DFT results

clean Si(100)-p(2×2) surface with asymmetric dimers, surface Si atom (bonded to 3 Si, and to Cl of the adsorbate; 0.3 Å below the adsorbate-free surface's top heavy atom) beside the adsorbed product of the step MoO2Cl2 → MoO2Cl* + Cl*, coverage = 0.85/nm2; r²SCAN+rVV10 (remark: the product may have lower forms); smallest bonded Si–Si distance 2.35 angstrom; Si-Si bond length (max) 2.41 angstrom; Si–Cl bond length to the adsorbate 2.07 angstrom
clean C54-TiSi2(001) slab, surface Si atom (bonded to 2 Si and 4 Ti, and to Mo of the adsorbate; 0.1 Å below the adsorbate-free surface's top heavy atom; one of 2 alike) beside reacted MoF6 (split into F4Mo (on Si and Ti) and 2 × F (on Ti)), coverage = 0.64/nm2; r²SCAN+rVV10 (remark: the thin slab distorts; the surface is metastable, as it has a lower form; other products may be lower); smallest bonded Si–Si distance 2.43 angstrom; Si-Si bond length (max) 2.56 angstrom; shortest Si–Ti bond length 2.51 angstrom; largest bonded Si–Ti distance 2.81 angstrom; Si–Mo bond length to the adsorbate 2.50 angstrom